DD-PBE0 on HSE06 geometries gives B on Si's site next to Ge on Si's site in beta-Si3N4 (P63/m) (charge 0, spin 1/2, about Cs symmetry, nucleus: Ge with 4 N at 1.81 to 1.89 Å, part of the defect, 1.89 Å from the atom with the most spin) (remark: the isotropic part lacks core polarization) an isotropic ⁷³Ge hyperfine constant of 14.7 MHz and an anisotropic ⁷³Ge hyperfine coupling constant b (A∥ = a + 2b) of 0.61 MHz.
harmonic transition-state theory on r2SCAN+rVV10//rev-vdW-DF2 predicts that the reaction Ru(PhEt)* → Ru(cyclo[C(CHCH3)CHCHCHCHCH])* + H* on Ru(0001) (PhEt: ethylbenzene) (remark: the same calculation in rev-vdW-DF2 missed its lab check on barriers; an adsorbate's ring lies on the surface, and has nearly left its metal) has a log₁₀(k_−1/s⁻¹), reverse step, per site with θ = 1 for each reacting adsorbate, T = 300 °C of 0.1.
LAK on r2SCAN geometries gives a Ga atom (bonded to 4 O at 1.82 to 1.87 Å) in amorphous Ga-Zn oxide (Ga:Zn = 1:1) (defect-free, quenched sample 3) (remark: such values missed their lab check; a learned potential made the glass; the sign means little, as η is near 1) a ⁷¹Ga NMR quadrupolar coupling parameter C_Q of 12.2 MHz.
r2SCAN+rVV10 predicts that a surface O atom (bonded to Ga, and to Zr of the adsorbate; 1.1 Å above the adsorbate-free surface's top heavy atom) beside reacted ZrCl4 (split into Cl3Zr (on Ga and O) and Cl (on Ga)) on clean β-Ga2O3(010) surface (adsorbate coverage of 0.73 per nm²) (remark: the surface is metastable, as it has a lower form; other products may be lower) has an O–Ga bond length of 1.80 Å and a substrate–adsorbate bond distance d(O–Zr) of 1.94 Å.
r2SCAN predicts that an O atom (bonded to 1 In, 1 Ga and 1 Zn; 2.93 Å from the defect) at an O vacancy holding one H (charge -1; as H on metal; the missing O was bonded to 2 In and 1 Zn; nearest metals In at 1.8 Å, In at 1.9 Å, Zn at 2.2 Å, Ga at 3.3 Å and Zn at 3.5 Å) in amorphous phase of InGaZnO4 (3 K/ps quench) (remark: not checked against measurements; a learned potential made the glass; it may ionize in a larger cell; metals trap two of the electrons, and in HSE06 such forms are almost never as stable as charge +1; without the cell's charged background, about 0.2 eV higher per unit of positive charge; with the core hole its sign may differ) has an O 1s BE shift (initial state only) vs. mean O BE of the defect-free film of 0.08 eV and an initial-state O 1s core-level shift (CLS) from the same atom's binding energy in the pristine structure of 0.08 eV.
r2SCAN ΔSCF on r2SCAN+rVV10 geometries predicts that an O atom (in ClMoO2; bonded to Mo, and to W of the surface) of reacted MoO2Cl2 (split into ClMoO2 (on W) and Cl (on W)) on (110) surface of tungsten with a 2×1 superstructure of oxygen in threefold hollows at half-monolayer coverage (adsorbate coverage of 0.88 per nm²) (remark: its lab check passed, but had no case like this; other products may be lower) has an O 1s core-level binding energy relative to EF (calibrated against one experimental peak) of 530.38 eV.
HSE06 gives an O atom (bonded to 3 Hf at 2.01 to 2.15 Å; 1.7 Å from the defect's centre; 0.8 Å into the amorphous HfO2 from the SiO2/HfO2 interface nearest the channel's upper face) at an O vacancy (charge +2; 0.6 Å into the amorphous SiO2 from the SiO2/HfO2 interface nearest the channel's upper face) in a stack of HfO2/SiO2 bilayer on (110) silicon (remark: one small model of the interface; includes a wider rearrangement of the stack) a ground-state O partial charge from intrinsic atomic orbitals of -0.75 e.
harmonic transition-state theory on rev-vdW-DF2 predicts that the reaction HCOOH* → CHOH* + O* on Mo(321) precovered with 9.0 CO per nm² (1.11 nm² cell) (remark: this method missed its lab check on clean surfaces' barriers; the surface itself rearranges; the layer has a lower arrangement that the search missed; the barrier may be too high, as the path starts above the reactants' lowest state; the layer rearranges into a higher form than its reference, and a lower one may exist; the search may have missed a lower arrangement of the layer) has a log10 k_fwd (s⁻¹) at 200 °C of 6.5, a log10 k_fwd (s⁻¹) at 300 °C of 7.6 and a log10 k_fwd (s⁻¹) at 400 °C of 8.3.